First-principles data

Crystal, System, Method, Remark, r(Se_attacked···Se_leaving) [angstrom], Separation between the Se under attack and the incoming molecule's F [angstrom], Interatomic distance between the reacting molecule's F and the migrating H [angstrom], Interatomic distance between the departing Se and the migrating H [angstrom]
amorphous phase of As2Se3, "reaction Se-Se + HF → Se-F + H-Se of one molecule with one Se-Se bond, at one 2.35 Å bond picked for a low transition state, with the attacked Se bonded to 1 Se and 1 As, and the leaving Se to 1 Se and 1 As at an angle of 92° to the bond, in the product", r²SCAN+rVV10, a learned potential made the glass; the attacked bond doesn't fully break, 2.75, 1.90, 5.03, 1.48